Simulation summary

Q: What does r2SCAN+rVV10 give for CH4EuNaO7P2 [P21/c]?
A: The average Na Bader charge is 0.90 e, the average Eu Bader charge is 2.23 e, the average H Bader charge is 0.35 e, the average C Bader charge is -1.37 e, the average P Bader charge is 3.68 e and the average O Bader charge is -1.50 e.

Q: What does r2SCAN+U+rVV10 give for CuCo2Br6 [C2/c, monoclinic]?
A: The magnetic moment per atom is 0.00 μB/atom.

Q: What does r2SCAN give for CaLa5Sn3 [P63/mcm, hexagonal]?
A: The La–Sn nearest-neighbor distance is 3.27 Å, the Ca–Ca nearest-neighbor distance is 3.48 Å and the La–La nearest-neighbor distance is 3.48 Å.

Q: What does r2SCAN give for AlSnIrO6 [P-31c, trigonal]?
A: The theoretical electronic band gap is 0.22 eV.

Q: What does r2SCAN+rVV10 give for Cs2Gd7SiCl18 [R-3, rhombohedral]?
A: The magnetisation μ0M is 0.11 T.

Q: What does r2SCAN+U give for Tl3Mg2CoF9 [P-3m1]?
A: The basal-plane hole effective mass is 6.1 m_0 and the c-axis hole effective mass is 16 m_0.

Q: What does r2SCAN give for Ba2Ga7Si [P-4m2]?
A: The volume-normalized absorption cross section of a small nanosphere in water (400–700 nm) is 11 μm²/μm³ and the volume-normalized absorption cross section of a small nanosphere in water (700–1350 nm) is 4.0 μm²/μm³.

Task: estimate the r2SCAN+rVV10 result for C2H3ON5 [P21/m].
Answer: E_hull 226 meV per atom, E_coh 4.63 eV/atom and density ρ 1.83 g/cm^3

Task: estimate the r2SCAN result for Nb2Se3 [C2/m, monoclinic].
Answer: bulk modulus 66 GPa

Task: estimate the r2SCAN result for CuMgInF6 [P42nm].
Answer: CIE L* 22, a* value 11, CIELAB b* 4 and chroma in the CIE L*a*b* colour space 11

Q: What does r2SCAN give for Na5CuO2Se [P4/mmm]?
A: The ratio of bulk to shear moduli (K/G) is 2.07, the longitudinal sound velocity vL is 4.82 km/s, the shear wave velocity is 2.61 km/s, the vm is 2.92 km/s, the Debye temperature (ΘD) is 325 K and the κL,min is 0.78 W m-1 K-1.

Q: What does r2SCAN give for BaSrRhO3 [C2/m]?
A: The Ba-5d N(EF) per eV per Ba atom is 0.020, the Sr-4d N(EF) per eV per Sr atom is 0.017, the Rh-4d N(EF) per eV per Rh atom is 0.64 and the O-2p N(EF) per eV per O atom is 0.085.